Relaxed structures from a DFT study of a Ge vacancy near the interface of SiO2 on Si0.5Ge0.5(001) strained to Si

They can include metastable forms and reference structures, such as a clean host or a free molecule. Learned potentials proposed many of the starting structures, and made any amorphous part.

A periodic cell (Ge43H6O69Si89, charge -2), relaxed in r2SCAN:
207
Lattice="10.8886 0 0 0 10.8886 0 0.5626 0.159 30.5215" pbc="T T T"
O 2.863 8.134 0.144
O 8.382 2.625 0.258
Si 1.696 7.058 0.625
Si 3.933 9.3 0.646
Si 1.32 1.255 0.747
Si 4.403 4.121 0.659
Si 7.285 1.51 0.799
Si 7.511 7.333 0.771
Si 9.155 9.085 0.779
Si 9.449 3.731 0.878
Si 2.799 5.358 1.895
Si 8.316 5.466 1.996
Ge 0.147 8.208 1.999
Ge 5.624 8.209 1.959
Si 2.813 10.873 2.016
Ge 5.723 2.773 2.077
Si 8.283 10.793 2.162
Ge 0.083 2.577 2.259
Ge 4.209 6.738 3.317
Ge 4.216 1.372 3.395
Si 1.52 4.069 3.442
Ge 9.706 6.748 3.442
Si 7.036 4.128 3.493
Si 1.508 9.544 3.453
Si 6.876 9.528 3.52
Ge 9.622 1.18 3.666
Si 2.86 2.73 4.832
Ge 5.557 5.413 4.84
Si 2.869 8.138 4.755
Si 8.322 8.161 4.824
Si 8.343 2.753 4.909
Ge 0.225 5.461 4.916
Ge 5.532 10.878 4.912
Ge 0.122 10.648 5.055
Si 4.148 4.114 6.239
Ge 6.976 6.793 6.234
Si 4.122 9.5 6.236
Ge 1.534 1.309 6.266
Ge 7.001 1.346 6.281
Si 9.671 4.119 6.28
Ge 1.352 7.135 6.321
Si 9.768 9.096 6.449
Si 2.769 5.55 7.607
Ge 5.579 8.215 7.625
Ge 0.157 2.747 7.655
Ge 5.584 2.787 7.675
Si 8.399 5.532 7.679
Si 2.746 10.736 7.706
Si 8.39 10.736 7.651
Ge 9.872 7.248 8.721
Si 1.306 9.239 8.894
Ge 4.119 1.36 8.972
Si 1.517 4.149 9.02
Si 7.03 4.146 9.015
Ge 9.657 1.321 9.057
Ge 4.18 6.835 9.055
Si 6.933 9.563 9.065
Ge 10.984 5.574 10.289
Si 8.323 8.175 10.339
Ge 5.528 0.058 10.419
Si 2.858 2.786 10.411
Si 8.322 2.778 10.432
Ge 5.608 5.432 10.434
Si 2.83 8.282 10.412
Ge 11.079 10.77 10.399
Ge 1.539 1.36 11.793
Ge 6.92 1.435 11.84
Si 4.216 4.096 11.829
Si 9.685 4.17 11.772
Ge 1.547 6.806 11.789
Ge 7.015 6.844 11.819
Si 9.58 9.516 11.776
Si 4.166 9.607 11.827
Ge 11.07 2.791 13.172
Si 2.905 5.443 13.215
Si 8.343 5.441 13.234
Ge 10.96 8.148 13.157
Ge 5.598 8.282 13.157
Si 8.226 10.841 13.151
Ge 5.558 2.82 13.339
Si 2.859 10.927 13.287
Ge 9.613 1.315 14.449
Si 1.449 9.479 14.515
Si 1.592 4.098 14.608
Ge 4.265 6.894 14.578
Si 6.918 9.567 14.645
Si 7.023 4.178 14.697
Ge 9.646 6.808 14.711
Ge 4.168 1.421 14.796
Si 10.926 10.764 15.811
Si 8.37 2.692 15.934
Si 2.795 8.204 15.934
Ge 11.13 5.413 16.048
Ge 5.811 5.738 16.073
Si 8.27 8.253 16.051
Si 3.017 3.021 16.185
Ge 5.615 10.911 16.156
O 1.077 0.892 16.578
Si 10.077 3.641 17.21
Si 4.235 4.628 17.315
Si 1.834 6.602 17.35
Si 3.978 9.62 17.344
Si 9.438 9.779 17.323
Si 7.32 1.19 17.387
Si 0.799 2.034 17.688
O 2.293 2.684 17.687
Ge 6.942 7.2 17.743
O 3.076 5.664 17.885
O 8.416 10.953 17.896
H 3.076 10.564 18.065
O 5.02 4 18.608
H 9.667 4.029 18.575
O 6.821 2.029 18.709
O 1.12 7.218 18.688
O 10.017 8.997 18.663
Si 5.346 8.562 18.866
O 11.224 1.256 19.039
Si 6.329 3.428 19.352
O 7.553 4.5 19.418
Si 10.648 7.695 19.401
O 9.599 6.447 19.454
Si 8.013 6.059 19.627
O 5.949 9.854 19.724
O 4.783 7.54 20.045
Si 10.929 1.265 20.616
O 5.854 3.132 20.861
O 11.065 8.157 20.902
O 9.339 1.204 20.991
O 0.67 2.626 21.192
O 7.763 6.345 21.233
Si 5.65 10.424 21.209
O 0.705 10.802 21.237
O 4.655 0.807 21.271
O 3.267 2.988 21.506
Si 4.594 7.687 21.646
Si 4.73 2.363 21.714
O 7.043 10.923 21.839
O 1.607 4.987 21.912
Si 10.939 9.451 21.855
O 3.071 7.282 22.014
Si 8.603 0.265 22.098
Si 1.796 3.366 22.069
O 4.949 9.222 22.055
O 9.354 9.719 22.101
O 5.554 6.703 22.494
Si 7.05 6.124 22.673
Si 2.352 6.089 22.832
O 7.011 4.561 23.13
O 5.225 2.541 23.251
O 0.779 9.174 23.263
O 8.759 0.948 23.548
O 1.549 2.844 23.577
O 3.485 5.251 23.63
O 1.355 6.711 23.934
O 7.763 6.954 23.873
Si 6.226 3.506 24.088
H 2.004 3.252 24.321
Si 0.687 8.088 24.451
O 10.05 7.772 24.798
O 7.226 2.557 24.93
Si 8.109 1.201 24.998
O 5.364 4.364 25.159
Si 3.939 5.113 25.166
Si 8.614 7.218 25.225
O 7.203 10.799 25.426
O 2.774 4.19 25.827
O 4.056 6.569 25.84
O 1.42 8.661 25.752
O 9.342 1.437 26.014
O 8.77 5.819 26.042
O 7.961 8.36 26.178
O 5.446 8.828 26.218
Si 6.891 9.554 26.434
H 2.864 10.619 26.419
O 0.789 2.663 26.662
Si 4.559 7.658 26.933
Si 2.166 9.446 26.955
Si 10.181 2.221 27.149
Si 2.063 3.543 27.134
O 9.386 3.6 27.481
Si 9 5.18 27.519
O 3.261 8.393 27.565
O 3.155 2.597 27.849
O 5.301 4.154 27.919
O 6.934 10.17 27.932
O 5.434 6.833 28.024
O 1.08 9.933 28.047
O 1.64 4.753 28.099
O 10.21 6.004 28.236
O 5.423 1.447 28.255
O 7.617 5.339 28.329
O 10.361 1.169 28.366
Si 4.605 2.813 28.538
Si 6.035 5.441 28.614
Si 6.175 0.218 29.023
Si 0.607 5.493 29.104
Si 11.039 10.761 29.094
O 9.931 9.758 29.718
O 1.429 6.69 29.804
O 5.095 10.193 29.81
H 7.768 7.286 29.855
O 7.261 0.887 30
O 4.467 3.111 30.116
O 10.943 4.405 30.148
O 5.762 5.37 30.209
H 2.425 2.375 30.306
O 1.019 0.355 30.351

A periodic cell (Ge43H6O69Si89, charge -4), relaxed in r2SCAN:
207
Lattice="10.8886 0 0 0 10.8886 0 0.5626 0.159 30.5215" pbc="T T T"
O 2.838 8.145 0.127
O 8.361 2.655 0.256
Si 1.681 7.067 0.641
Si 4.397 4.13 0.684
Si 3.914 9.295 0.666
Si 1.326 1.235 0.781
Si 7.275 1.531 0.813
Si 7.519 7.344 0.788
Si 9.151 9.097 0.801
Si 9.439 3.747 0.896
Si 2.785 5.364 1.901
Si 8.328 5.489 2.031
Ge 0.137 8.212 2.026
Ge 5.607 8.199 1.955
Ge 5.714 2.781 2.103
Si 2.79 10.84 2.068
Si 8.268 10.81 2.166
Ge 0.067 2.569 2.256
Ge 4.182 6.752 3.339
Ge 4.203 1.363 3.412
Si 1.507 4.063 3.442
Si 7.032 4.152 3.511
Ge 9.707 6.776 3.506
Si 1.485 9.511 3.522
Si 6.854 9.531 3.508
Ge 9.607 1.19 3.679
Si 2.859 2.733 4.836
Si 2.818 8.082 4.827
Si 8.284 8.209 4.847
Si 8.336 2.775 4.915
Ge 0.239 5.439 4.94
Ge 5.549 5.428 4.861
Ge 5.518 10.876 4.924
Ge 10.976 10.668 5.082
Si 4.109 9.48 6.246
Ge 1.524 1.325 6.27
Ge 6.945 1.421 6.276
Si 4.164 4.088 6.261
Si 9.655 4.127 6.302
Ge 6.992 6.792 6.258
Ge 1.377 7.006 6.445
Si 9.593 9.278 6.492
Si 2.813 5.464 7.609
Ge 5.583 8.215 7.639
Si 8.272 10.857 7.628
Ge 0.162 2.762 7.673
Ge 5.592 2.823 7.691
Si 8.49 5.618 7.719
Si 2.75 10.751 7.698
Ge 10.216 7.529 8.361
Si 1.298 9.311 8.92
Ge 4.139 1.348 8.973
Si 7.079 4.193 8.992
Ge 4.185 6.809 9.048
Ge 9.637 1.34 9.055
Si 1.521 4.136 9.072
Si 6.952 9.563 9.071
Ge 10.902 5.58 10.238
Si 8.476 8.156 10.164
Si 2.884 2.768 10.409
Si 8.334 2.804 10.434
Ge 5.647 5.444 10.431
Si 2.799 8.237 10.393
Ge 11.066 10.809 10.424
Ge 5.527 10.913 10.423
Ge 7.12 6.88 11.723
Si 9.575 9.49 11.739
Ge 1.562 1.367 11.81
Ge 6.935 1.423 11.818
Si 4.245 4.093 11.817
Si 9.745 4.141 11.784
Ge 1.52 6.738 11.757
Si 4.154 9.567 11.807
Ge 10.975 8.132 13.123
Ge 5.64 8.253 13.102
Si 8.238 10.817 13.131
Ge 11.076 2.761 13.207
Si 2.919 5.431 13.2
Si 8.373 5.435 13.195
Ge 5.578 2.807 13.324
Si 2.866 10.897 13.282
Ge 9.635 1.256 14.46
Ge 4.303 6.87 14.544
Si 1.456 9.447 14.508
Si 1.61 4.09 14.608
Si 6.92 9.551 14.62
Si 7.052 4.168 14.668
Ge 9.658 6.802 14.689
Ge 4.182 1.411 14.781
Si 10.941 10.712 15.829
Si 8.386 2.669 15.91
Si 2.824 8.175 15.907
Ge 11.142 5.413 16.042
Si 8.284 8.249 16.033
Ge 5.839 5.721 16.056
Ge 5.632 10.9 16.144
Si 3.036 3.013 16.179
O 1.087 0.852 16.595
Si 10.089 3.626 17.188
Si 4.255 4.625 17.302
Si 1.853 6.593 17.338
Si 3.998 9.595 17.323
Si 9.445 9.756 17.329
Si 7.34 1.177 17.376
Si 0.812 2.022 17.67
O 2.309 2.663 17.686
Ge 6.971 7.18 17.738
O 3.092 5.653 17.89
O 8.433 10.943 17.912
H 3.099 10.518 18.078
O 5.037 4.002 18.613
H 9.675 3.993 18.561
O 6.841 2.021 18.708
O 1.14 7.219 18.686
O 9.993 8.972 18.696
Si 5.367 8.538 18.844
O 0.351 1.268 19.046
Si 6.346 3.42 19.342
Si 10.662 7.673 19.398
O 7.569 4.49 19.451
O 9.631 6.411 19.481
Si 8.033 6.055 19.629
O 5.957 9.833 19.726
O 4.788 7.529 20.041
Si 10.933 1.257 20.611
O 5.862 3.113 20.855
O 11.084 8.135 20.908
O 9.344 1.193 20.995
O 0.668 2.606 21.225
O 7.788 6.343 21.249
Si 5.655 10.404 21.201
O 0.706 10.79 21.234
O 4.66 0.787 21.278
O 3.272 2.967 21.51
Si 4.601 7.673 21.635
Si 4.74 2.347 21.706
Si 10.943 9.435 21.843
O 7.045 10.907 21.843
O 1.618 4.97 21.911
O 3.077 7.273 22.016
Si 8.606 0.248 22.093
Si 1.805 3.35 22.077
O 4.956 9.206 22.059
O 9.357 9.703 22.095
O 5.555 6.684 22.488
Si 7.057 6.121 22.672
Si 2.354 6.08 22.828
O 7.019 4.558 23.137
O 5.232 2.533 23.246
O 0.776 9.171 23.262
O 8.76 0.926 23.549
O 1.571 2.843 23.593
O 3.482 5.248 23.639
O 1.339 6.7 23.917
O 7.746 6.958 23.885
Si 6.228 3.499 24.085
H 2.02 3.265 24.333
Si 0.681 8.079 24.442
O 10.043 7.769 24.794
O 7.231 2.55 24.923
Si 8.116 1.194 25
O 5.362 4.351 25.156
Si 3.942 5.11 25.174
Si 8.606 7.22 25.232
O 7.209 10.799 25.442
O 1.427 8.638 25.739
O 2.773 4.199 25.839
O 4.07 6.57 25.835
O 9.356 1.443 26.002
O 8.762 5.818 26.039
O 7.963 8.365 26.188
O 5.447 8.829 26.221
H 2.854 10.606 26.407
Si 6.89 9.557 26.456
O 0.788 2.678 26.67
Si 4.562 7.658 26.939
Si 2.155 9.435 26.949
Si 10.181 2.223 27.154
Si 2.06 3.557 27.153
O 9.375 3.599 27.47
Si 8.995 5.18 27.521
O 3.256 8.388 27.557
O 3.151 2.608 27.86
O 5.294 4.162 27.915
O 6.918 10.172 27.948
O 5.436 6.835 28.025
O 1.051 9.923 28.013
O 1.636 4.772 28.106
O 5.413 1.449 28.244
O 10.21 6.008 28.216
O 7.61 5.338 28.32
O 10.357 1.164 28.358
Si 4.606 2.819 28.549
Si 6.032 5.441 28.628
Si 6.158 0.23 29.045
Si 0.595 5.508 29.117
Si 11.044 10.758 29.094
O 9.94 9.767 29.727
O 1.405 6.712 29.806
O 5.069 10.216 29.824
H 7.799 7.282 29.866
O 7.249 0.916 29.996
O 4.485 3.117 30.119
O 10.916 4.413 30.136
O 5.761 5.372 30.213
O 1.075 0.361 30.299
H 2.481 2.359 30.373

A periodic cell (Ge43H6O69Si89, charge -3, net moment 1 μB), relaxed in r2SCAN:
207
Lattice="10.8886 0 0 0 10.8886 0 0.5626 0.159 30.5215" pbc="T T T"
O 2.851 8.16 0.135
O 8.369 2.667 0.259
Si 1.687 7.083 0.628
Si 4.397 4.147 0.678
Si 3.926 9.313 0.661
Si 1.317 1.248 0.753
Si 7.279 1.543 0.802
Si 7.497 7.352 0.796
Si 9.138 9.103 0.787
Si 9.438 3.776 0.878
Si 2.793 5.393 1.903
Si 8.314 5.498 2.031
Ge 0.134 8.224 2.006
Ge 5.604 8.222 1.98
Si 2.804 10.873 2.039
Ge 5.718 2.798 2.091
Ge 0.083 2.615 2.223
Si 8.272 10.822 2.153
Ge 4.21 1.385 3.401
Si 1.518 4.082 3.431
Ge 4.185 6.764 3.363
Si 7.019 4.165 3.515
Ge 9.705 6.79 3.485
Si 6.869 9.55 3.517
Si 1.484 9.551 3.476
Ge 9.601 1.254 3.628
Si 2.878 2.766 4.828
Si 2.828 8.152 4.808
Si 8.293 8.204 4.847
Si 8.327 2.792 4.916
Ge 0.178 5.397 4.913
Ge 5.576 5.459 4.886
Ge 5.526 10.896 4.914
Ge 0.121 10.772 4.994
Si 4.14 9.5 6.25
Ge 1.539 1.371 6.258
Ge 6.952 1.413 6.283
Si 4.189 4.099 6.266
Si 9.612 4.138 6.338
Ge 7.052 6.776 6.305
Ge 1.454 6.892 6.334
Si 9.643 9.403 6.369
Si 2.83 5.445 7.648
Ge 5.602 8.202 7.636
Si 8.296 10.854 7.641
Ge 0.148 2.77 7.669
Ge 5.61 2.825 7.703
Si 2.794 10.809 7.672
Si 8.581 5.673 7.833
Ge 10.644 7.824 7.963
Ge 4.165 1.364 8.989
Si 7.096 4.197 8.987
Si 1.396 9.414 8.962
Ge 9.637 1.35 9.067
Si 1.456 4.173 9.079
Ge 4.202 6.812 9.062
Si 7.03 9.48 9.064
Ge 10.755 5.635 10.25
Si 8.543 7.993 10.202
Si 2.856 2.783 10.423
Si 8.318 2.798 10.448
Ge 5.651 5.424 10.438
Si 2.807 8.21 10.422
Ge 11.037 10.809 10.445
Ge 5.569 10.872 10.417
Si 9.573 9.435 11.742
Ge 1.557 1.355 11.818
Ge 6.933 1.404 11.828
Si 4.237 4.088 11.825
Si 9.718 4.121 11.817
Ge 1.479 6.717 11.757
Ge 7.097 6.853 11.771
Si 4.163 9.558 11.812
Ge 5.619 8.238 13.13
Si 8.236 10.793 13.125
Ge 11.072 2.741 13.221
Si 2.903 5.422 13.202
Si 8.35 5.41 13.233
Ge 10.978 8.122 13.154
Ge 5.568 2.794 13.331
Si 2.87 10.888 13.288
Ge 9.619 1.241 14.463
Si 1.461 9.441 14.522
Si 1.604 4.077 14.616
Ge 4.281 6.854 14.563
Si 6.917 9.54 14.627
Si 7.032 4.15 14.697
Ge 9.65 6.786 14.705
Ge 4.177 1.401 14.79
Si 10.939 10.711 15.833
Si 8.378 2.654 15.924
Si 2.816 8.166 15.928
Si 8.273 8.235 16.044
Ge 11.136 5.396 16.052
Ge 5.823 5.711 16.076
Ge 5.629 10.891 16.147
Si 3.03 3.001 16.189
O 1.081 0.856 16.592
Si 10.082 3.614 17.201
Si 4.244 4.611 17.321
Si 3.994 9.592 17.331
Si 9.439 9.748 17.334
Si 7.332 1.167 17.389
Si 1.843 6.579 17.354
Si 0.806 2.014 17.683
O 2.302 2.656 17.692
Ge 6.957 7.177 17.748
O 3.08 5.637 17.901
O 8.425 10.931 17.912
H 3.092 10.529 18.064
O 5.027 3.984 18.623
H 9.663 3.988 18.568
O 6.832 2.01 18.715
O 1.129 7.205 18.695
O 9.995 8.961 18.687
Si 5.359 8.543 18.86
O 11.234 1.25 19.049
Si 6.339 3.409 19.355
O 7.561 4.482 19.445
Si 10.653 7.667 19.409
O 9.618 6.408 19.479
Si 8.023 6.044 19.633
O 5.953 9.837 19.733
O 4.777 7.531 20.046
Si 10.931 1.252 20.619
O 5.863 3.107 20.867
O 11.07 8.136 20.914
O 9.341 1.19 20.996
O 0.669 2.607 21.216
O 7.769 6.341 21.244
Si 5.651 10.407 21.213
O 0.704 10.786 21.242
O 4.655 0.789 21.287
O 3.27 2.974 21.514
Si 4.589 7.676 21.642
Si 4.734 2.348 21.718
O 1.608 4.972 21.919
Si 10.938 9.435 21.856
O 7.043 10.908 21.851
O 3.064 7.276 22.017
Si 8.604 0.252 22.102
Si 1.8 3.352 22.078
O 4.949 9.206 22.064
O 9.354 9.706 22.109
O 5.543 6.685 22.49
Si 7.045 6.122 22.673
Si 2.348 6.082 22.834
O 7.011 4.56 23.138
O 5.225 2.536 23.258
O 0.777 9.165 23.27
O 8.761 0.94 23.552
O 1.562 2.839 23.591
O 3.484 5.25 23.635
O 1.347 6.7 23.936
O 7.738 6.964 23.879
Si 6.224 3.504 24.092
H 2.014 3.259 24.331
Si 0.677 8.076 24.453
O 10.037 7.761 24.791
O 7.229 2.559 24.931
Si 8.115 1.204 25.001
O 5.36 4.359 25.163
Si 3.94 5.118 25.171
Si 8.597 7.222 25.226
O 7.206 10.806 25.434
O 2.769 4.206 25.834
O 4.066 6.577 25.836
O 1.402 8.643 25.761
O 9.348 1.45 26.013
O 8.744 5.819 26.035
O 7.959 8.37 26.184
O 5.444 8.839 26.222
Si 6.889 9.565 26.446
H 2.845 10.611 26.4
O 0.785 2.684 26.674
Si 4.559 7.667 26.935
Si 2.152 9.443 26.954
Si 2.057 3.567 27.146
Si 10.178 2.233 27.157
O 9.378 3.612 27.482
Si 8.993 5.193 27.517
O 3.256 8.397 27.56
O 3.15 2.623 27.859
O 5.303 4.17 27.925
O 6.924 10.188 27.939
O 5.435 6.845 28.025
O 1.07 9.941 28.042
O 1.637 4.784 28.1
O 10.211 6.034 28.199
O 5.405 1.462 28.26
O 7.618 5.354 28.336
O 10.356 1.175 28.368
Si 4.6 2.834 28.552
Si 6.036 5.455 28.626
Si 6.168 0.241 29.035
Si 0.596 5.533 29.096
Si 11.03 10.762 29.098
O 9.921 9.758 29.713
O 1.414 6.729 29.797
O 5.095 10.215 29.826
H 7.764 7.294 29.878
O 7.258 0.929 29.989
O 4.46 3.141 30.125
O 10.905 4.453 30.125
O 5.76 5.389 30.216
H 2.453 2.333 30.296
O 1.012 0.352 30.351

A periodic cell (Ge43H6O69Si89, charge -2), relaxed in r2SCAN:
207
Lattice="10.8886 0 0 0 10.8886 0 0.5626 0.159 30.5215" pbc="T T T"
O 2.87 8.207 0.154
O 8.381 2.724 0.269
Si 1.716 7.122 0.643
Si 4.451 4.191 0.692
Si 3.942 9.365 0.663
Si 1.341 1.318 0.755
Si 7.304 1.596 0.827
Si 7.53 7.434 0.822
Si 9.172 9.194 0.846
Si 9.446 3.834 0.884
Si 2.848 5.44 1.928
Si 2.827 0.048 2.036
Si 8.337 5.561 2.044
Ge 0.161 8.265 2.019
Ge 5.626 8.292 1.987
Ge 5.768 2.864 2.136
Si 8.306 0.036 2.221
Ge 0.09 2.669 2.231
Ge 4.237 1.439 3.403
Si 1.552 4.117 3.43
Ge 4.261 6.812 3.391
Ge 9.727 6.84 3.499
Si 1.501 9.61 3.46
Si 6.885 9.617 3.524
Si 7.066 4.244 3.564
Ge 9.618 1.4 3.712
Si 2.916 2.813 4.837
Si 2.876 8.222 4.769
Si 8.279 8.241 4.836
Ge 5.551 0.078 4.924
Ge 0.198 5.425 4.905
Ge 5.66 5.539 4.969
Ge 0.148 10.841 4.976
Si 8.38 2.975 5.06
Ge 1.557 1.417 6.247
Si 4.142 9.557 6.225
Ge 6.99 1.477 6.296
Si 4.239 4.139 6.279
Ge 1.558 6.888 6.253
Si 9.629 9.481 6.299
Ge 7.186 6.838 6.44
Si 9.706 4.354 6.541
Ge 5.556 8.226 7.595
Si 2.796 10.837 7.649
Si 8.283 10.868 7.642
Ge 0.163 2.766 7.689
Ge 5.68 2.896 7.729
Si 2.845 5.433 7.653
Ge 10.773 7.918 7.717
Si 8.891 6.046 8.325
Ge 4.206 1.375 8.987
Ge 4.21 6.8 9.048
Si 1.397 9.405 8.967
Si 6.933 9.514 9.026
Ge 9.62 1.348 9.066
Si 1.531 4.084 9.092
Si 7.174 4.285 9.082
Si 8.248 7.862 10.085
Ge 10.762 5.398 10.204
Si 2.866 2.699 10.428
Si 2.784 8.158 10.402
Ge 10.975 10.754 10.426
Ge 5.527 10.853 10.423
Si 8.281 2.747 10.478
Ge 5.574 5.362 10.469
Si 9.517 9.265 11.607
Ge 1.406 6.671 11.687
Ge 1.524 1.282 11.801
Ge 6.9 1.345 11.84
Si 4.188 4.009 11.844
Si 9.688 4.028 11.845
Ge 6.986 6.78 11.815
Si 4.121 9.519 11.802
Si 8.198 10.654 13.041
Ge 10.912 8.044 13.114
Ge 5.548 8.195 13.145
Ge 11.045 2.656 13.226
Si 2.82 5.356 13.158
Si 8.32 5.359 13.225
Ge 5.539 2.733 13.338
Si 2.829 10.83 13.279
Ge 9.581 1.115 14.396
Ge 4.214 6.777 14.538
Si 1.415 9.365 14.485
Si 1.565 4.014 14.608
Si 6.886 9.478 14.614
Si 7.003 4.089 14.684
Ge 9.61 6.725 14.701
Ge 4.141 1.337 14.781
Si 10.902 10.636 15.81
Si 8.352 2.553 15.856
Si 2.768 8.096 15.904
Ge 11.093 5.329 16.042
Si 8.233 8.176 16.032
Ge 5.779 5.65 16.059
Ge 5.596 10.829 16.133
Si 3.003 2.944 16.173
O 1.035 0.797 16.554
Si 10.034 3.53 17.152
Si 4.211 4.548 17.317
Si 1.802 6.515 17.345
Si 3.948 9.532 17.303
Si 9.402 9.691 17.32
Si 7.3 1.113 17.365
Si 0.769 1.95 17.658
O 2.265 2.592 17.661
Ge 6.908 7.136 17.732
O 3.042 5.575 17.883
O 8.392 10.877 17.888
H 3.037 10.486 17.999
H 9.553 3.894 18.499
O 4.999 3.937 18.618
O 6.816 1.983 18.673
O 1.098 7.156 18.678
O 9.968 8.912 18.665
Si 5.311 8.511 18.855
O 11.208 1.206 19.031
Si 6.319 3.367 19.344
O 7.533 4.449 19.425
O 9.587 6.364 19.447
Si 10.625 7.622 19.399
Si 7.995 6.008 19.62
O 5.901 9.815 19.709
O 4.745 7.496 20.039
Si 10.933 1.214 20.609
O 5.865 3.057 20.856
O 11.04 8.096 20.898
O 9.345 1.16 20.992
O 0.69 2.562 21.2
O 7.749 6.328 21.223
Si 5.64 10.375 21.206
O 0.706 10.74 21.211
O 4.65 0.759 21.307
O 3.279 2.955 21.525
Si 4.569 7.643 21.641
Si 4.738 2.32 21.732
Si 10.938 9.399 21.845
O 7.049 10.86 21.816
O 1.601 4.938 21.931
O 3.046 7.246 22.018
Si 8.602 0.224 22.099
Si 1.802 3.318 22.082
O 4.943 9.171 22.054
O 9.362 9.683 22.119
O 5.531 6.654 22.479
Si 7.039 6.11 22.665
Si 2.335 6.054 22.846
O 7.021 4.547 23.121
O 0.801 9.132 23.244
O 5.243 2.523 23.263
O 8.743 0.928 23.541
O 1.559 2.801 23.594
O 3.48 5.24 23.649
O 1.33 6.673 23.945
O 7.729 6.958 23.868
Si 6.238 3.502 24.09
H 2.008 3.225 24.332
Si 0.675 8.064 24.445
O 10.024 7.784 24.765
O 7.249 2.57 24.936
Si 8.136 1.218 25.003
O 5.381 4.367 25.158
Si 3.963 5.13 25.178
Si 8.593 7.233 25.213
O 7.233 10.828 25.466
O 4.107 6.595 25.83
O 1.394 8.636 25.754
O 2.805 4.223 25.866
O 9.39 1.487 25.987
O 8.762 5.837 26.031
O 7.953 8.374 26.18
O 5.448 8.883 26.257
H 2.829 10.612 26.399
Si 6.907 9.585 26.468
O 0.822 2.711 26.702
Si 4.569 7.688 26.941
Si 2.14 9.438 26.948
Si 10.202 2.264 27.149
Si 2.096 3.588 27.177
O 9.4 3.64 27.483
Si 9.023 5.224 27.514
O 3.247 8.395 27.556
O 3.189 2.65 27.904
O 5.344 4.202 27.945
O 5.447 6.875 28.039
O 1.052 9.933 28.037
O 6.966 10.205 27.967
O 1.68 4.806 28.137
O 10.251 6.061 28.189
O 5.461 1.497 28.275
O 7.656 5.408 28.349
O 10.361 1.2 28.359
Si 4.649 2.864 28.574
Si 6.072 5.496 28.635
Si 6.207 0.269 29.051
Si 0.626 5.568 29.102
Si 11.062 10.807 29.092
O 1.442 6.757 29.823
O 9.958 9.845 29.781
O 5.117 10.252 29.832
H 7.821 7.372 29.9
O 7.278 0.947 30.041
O 10.918 4.503 30.14
O 4.536 3.163 30.155
O 5.805 5.434 30.231
O 1.108 0.43 30.289
H 2.484 2.471 30.373
